First-principles data

formula & symmetry & theory & result \\
\hline
Na$_4$RaP$_2$ & R-3m, #166 & r²SCAN+D3(BJ)+SOC & volume 25.5 A^3/atom \\
Ba$_2$SnPbO$_6$ & C2/m, #12 & DD-r²SCANH & calculated bandgap 1.95 eV \\